Calculated properties

- MgNbB4 [Pmma], (010) surface: r2SCAN meta-GGA vacuum work function 3.88 eV
- (150)-oriented tetragonal Cu₇Be₆ surface [P4/m]: r2SCAN meta-GGA vacuum work function 5.10 eV